With harmonic transition-state theory on rev-vdW-DF2, we obtain for the reaction SiI3N(C(CH3)(NCH3))(CH3)* → SiI2N(C(CH3)(NCH3))(CH3)* + I* on Si-terminated MnP-type RhSi(011) (axes b < a < c) (remark: this method missed its lab check on barriers) a 300 °C reverse rate constant per site at unit coverages, log10(k/s⁻¹) of -5.8 and a log10 of the fraction of gas-phase collisions with the surface that lead to reaction at 300 °C of 0.0. With DFT (PBEsol), we obtain for grain boundary self-diffusion along the (10-11)[1-210] symmetric tilt boundary in hcp Ru (remark: the same calculation in r2SCAN missed its lab check) an Em(V_Ru) along [1-210] of 1.54 eV, an Em(V_Ru) along [10-1-2] of 2.49 eV and a migration energy of the Ru self-interstitial atom (SIA) in the [1-210] direction of 0.98 eV. Calculations on the gas-phase ion-pair formation e⁻ + LaHEt2 → LaHEt⁺ + C2H5⁻ + e⁻ with ωB97M-V//ωB97X-D3(BJ) (remark: not checked against measurements) yield a thermodynamic energy threshold E_thr at 0 K of 8.00 eV. Calculations on gaseous Si(NsBu2) (name: (di-sec-butylamido)silicon) with ωB97X-D3(BJ) yield a Hirshfeld charge q(Si) of 0.04 e, a Hirshfeld charge on the di-sec-butylamido ligand of -0.04 e, a net Hirshfeld spin population at the Si site of 0.81 and a Hirshfeld spin population on the di-sec-butylamido ligand of 0.19. With r2SCAN+rVV10, we obtain for Ti adatom on a free-standing 1H-WSe2 monolayer with a V_Se2 column vacancy (top and bottom Se of the same column missing) (where it lands) (remark: this method missed its lab check) a d⊥ from the sheet mid-plane of 1.89 angstrom. With RPBE//r2SCAN+rVV10, we obtain for the reaction O-SiHMe2* + H → O-SiMe2* + H2 (hydrogen abstraction by a radical; following O-H* + SiH2Me2 → O-SiHMe2* + H2; the grafted Si is bonded to one O of the surface) on α-cristobalite SiO2(101) with a single-silanol surface concentration of 4.9 × 10¹⁴ cm⁻² (1.63 nm² cell) (remark: not checked against measurements) a reaction energy from separated reactants to separated products of -0.64 eV, a relative energy of the adsorbed product state before desorption (separated reactants = 0) of -0.63 eV and a desorption energy of the gas-phase product of 0.00 eV. Calculations on the reaction PH3(g) → PH2* + H* (dissociative adsorption) at the two atoms of the upper terrace's last dimer (bare Si and bare Si) on otherwise H-terminated Si(001)-(2×1) with rebonded SB steps (4.73 nm² cell) with transition-state theory on rev-vdW-DF2//r2SCAN+rVV10 (remark: r2SCAN+rVV10 missed its lab check on barriers) yield a log k (base 10, s⁻¹) referenced to the adsorbed state, T = 800 °C of 10.4 and a log k (base 10, s⁻¹) referenced to the adsorbed state, T = 1000 °C of 10.8. With r2SCAN-D4/SMD//B3LYP-D4 with 12 explicit outer waters, we obtain for [Ni(H2O)6]²⁺ + CH4N2O ⇌ [Ni(CH4N2O)(H2O)5]²⁺ + H2O in water (ligand, in any protonation state: urea) (remark: the same calculation in ωB97M-V/SMD missed its lab check; the method's mean absolute error on like measurements is 1.9 log units; a structure keeps a stray imaginary mode) a decadic logarithm of the complexation constant at 25 °C of 1.0. Calculations on a Si atom (bonded to 2 H and N, and to 2 W of the surface; one of 2 alike) of intact adsorbed trisilylamine on clean (110) surface of tungsten (coverage 0.88 per nm²) with PBEsol ΔSCF on r2SCAN+rVV10 geometries (remark: not checked against measurements; partly dissociated, with a bond stretched by over 18%; at best metastable, as a reacted form is lower) yield a vacuum-referenced Si 2p3/2 BE shift (adsorbate-free substrate's work function added) from the gas-phase SiH3(NSi2H6) value for Si with bonds to 3 H and N of -1.60 eV. With r2SCAN+rVV10, we obtain for vacancy-compensated Ca-doped Pca2₁ ZrO2, Ca on 3.12% of cation sites and vacancies on 1.56% of O sites ((111) film at -1% biaxial strain, one quasi-random Zr31CaO63 cell, uniform polarization reversal with oxygen crossing the cation planes, through Pbcm) (remark: not checked against measurements) a ΔEsw (switching barrier) of 127.3 meV per formula unit, a total energy change on polarization reversal with the dopant configuration frozen of 0.2 meV per formula unit, a half the switched polarization along c of 64.3 μC/cm² and an out-of-plane component of the spontaneous polarization (Ps) of 37.9 μC/cm². Calculations on the gas-phase dissociation SiMe2(tBu) → SiMe(tBu) + CH3 with B2GP-PLYP-D3(BJ)//ωB97X-D3(BJ) (remark: not checked against measurements) yield a dissociation energy at 0 K of 2.74 eV. With PBEsol ΔSCF on r2SCAN+rVV10 geometries, we obtain for a surface Al atom (bonded to 3 N, and to Ru of the adsorbate; 0.2 Å below the adsorbate-free surface's top heavy atom; one of 2 alike) beside intact adsorbed RuCp2 on bare AlN (10-10) substrate (coverage 1.08 per nm²) (remark: its lab check passed, but had no case like this; partly dissociated, with a bond stretched by over 18%) an aluminum 2p3/2 core-electron binding energy shift (ΔCEBE) from the same level in the substrate of 0.68 eV. With RPBE + dilute-defect thermodynamics, we obtain for HfSi2 in Cmcm, #63 (0.2 at.% excess Si) (remark: the same calculation in r2SCAN missed its lab check on diffusion in compounds) an effective activation energy for diffusion via Si vacancies along the b axis at 300 °C (formation + migration) of 2.48 eV, a total effective activation energy Qb for diffusion parallel to the b axis by the Hf antisite/vacancy defect pair at 300 °C, sum of formation and migration terms of 6.78 eV and a Q_eff for Si interstitial-mediated diffusion, ∥ b, 300 °C (E_f + Em) of 4.26 eV. With B3LYP-D4/C-PCM, we obtain for the sixth transition state in the aqueous cleavage of the Si-N bond of SiF3-NHSiH3 (a cluster model of silicon nitride) by water (helped by H2PO4⁻) (3 further explicit waters, etchant at 1 mol/L, associative path; at this point: Si-O forms) a silicon–nitrogen separation along the bond to the leaving group of 1.942 angstrom, a magnitude of the unstable-mode frequency of 85 cm^-1, a length of the partially formed Si-O bond of 2.798 angstrom and a ∠(forming bond, bond to LG) of 84 °. Calculations on interstitial Na in 2H-WSe2 in P63/mmc with r2SCAN+rVV10 yield a QTAIM charge of the Na atom with the defect in the +1 charge state of 0.83 e. Calculations on gaseous ScCl3(NHMe2) (name: trichloro(dimethylamine)scandium) with binary-encounter-Bethe (BEB) theory on Hartree-Fock orbitals with an ωB97M-V threshold (remark: not checked against measurements; Hartree-Fock's electronic state may differ from DFT's) yield an electron-impact total ionization cross section (TICS) at 100 eV of 19.1 Å², an electron-impact total ionization cross section (TICS) at 200 eV of 15.1 Å², an electron-impact total ionization cross section (TICS) at 500 eV of 8.80 Å² and an electron-impact total ionization cross section (TICS) at 1000 eV of 5.32 Å². Calculations on HBr/anatase-TiO2(101), clean surface (coverage 0.86 per nm², intact) with RPA@PBEsol//r2SCAN+rVV10 (remark: not checked against measurements; at best metastable, as a reacted form is lower in r2SCAN+rVV10) yield an adsorption energy, negative when adsorption is favourable of -0.34 eV. With ωB97M-V//ωB97X-D3(BJ), we obtain for gaseous V(OH) (name: hydroxovanadium) a multiplicity of the most stable spin state of 5. With rev-vdW-DF2, we obtain for cyclo[CH2CH2CH2CH2CH2CH2CHCH]* + * → cyclo[CH2CH2CH2CHCH2CH2CHCH]* + H* over Rh(111) a C-H bond length in the transition state (breaking bond) of 1.59 angstrom, an absolute value of the transition-state imaginary frequency, frozen slab of 627 cm^-1, a net atomic Bader charges summed over the adsorbate in the transition state of -0.04 e and a change in forward activation energy on including zero-point energy of -0.22 eV. With rev-vdW-DF2, we obtain for adsorbed Ir(CH3NC(CH3)NCH2) on Ir(111) (remark: this method missed its lab check) an energy of formation from Ir(s), CH4(g), NH3(g) and H2(g) of 4.52 eV. With ωB97M-V//ωB97X-D3(BJ), we obtain for the gas-phase dissociation WF6(PMe3) → WF5(PMe3) + F (remark: not checked against measurements) a dissociation energy at 0 K of 3.89 eV. With PBEsol + Boltzmann transport, we obtain for Al in Fm-3m a resistivity due to electron-phonon scattering at 295 K of 2.34 micro-ohm cm, a resistivity due to electron-phonon scattering at 373 K of 3.07 micro-ohm cm and a resistivity due to electron-phonon scattering at 673 K of 5.75 micro-ohm cm. Calculations on orthorhombic B2Ru (r2SCAN structure, axes a < c < b) with r2SCAN with spin–orbit coupling + Boltzmann transport with a constant relaxation time (remark: the same calculation in r2SCAN missed its lab check on Hall coefficients for a constant mean free path; a component's sign depends on the scattering that is assumed) yield an initial slope dρ_H/dB of the ordinary Hall resistivity for B ∥ a at 295 K (negative if electron-like) of 0.648 ×10⁻¹⁰ m³/C, an initial slope dρ_H/dB of the ordinary Hall resistivity for B ∥ b at 295 K (negative if electron-like) of 3.11 ×10⁻¹⁰ m³/C, a normal Hall coefficient at 295 K in a weak magnetic field parallel to c (negative for n-type conduction) of 6.82 ×10⁻¹⁰ m³/C and an ordinary ⟨RH⟩ (295 K, B → 0, orientation average) of 3.52 ×10⁻¹⁰ m³/C. Calculations on Cu impurity in NV in P-6m2, #187 (rich limits set by the pure elements or spontaneous vacancies, ignoring other compounds) with PBEsol on r2SCAN geometries (remark: not checked against measurements) yield a V-rich equilibrium activation enthalpy of interstitial diffusion, with its most stable site as the zero of energy of 7.11 eV and a N-rich equilibrium activation enthalpy of interstitial diffusion, with its most stable site as the zero of energy of 9.87 eV.